{"compound": "reaction SiF2(NH2)2(g) + e⁻ → SiF2(NH2)⁺(g) + NH2⁻(g) + e⁻", "method": "CCSD(T)//ωB97X-D3(BJ)", "remark": "not checked against measurements", "thermochemical threshold energy at 0 K [eV]": 11.86}